Simulation summary

monoclinic HfO2, Sr–vacancy complex (SrHf–VO), charge +1, spin 1/2, on the O site with 3 Hf at a mean 2.08 Å, about C1 symmetry, nucleus: Sr with 7 O at 2.29 to 3.08 Å, part of the defect, 2.34 Å from the atom with the most spin / r2SCAN on HSE06 geometries (remark: this charge is never the stable one; the sign means little, as η is near 1) / nuclear quadrupole coupling constant of ⁸⁷Sr 127 MHz